{"formula": "Ho2O3(401) slab", "sg": "C2/m, no. 12", "xc": "r2SCAN+rVV10", "surface energy σ [J/m²]": 1.33}
{"formula": "TiSn3O8", "sg": "Immm, no. 71", "xc": "r2SCAN+rVV10", "calculated band gap E_g [eV]": 2.49}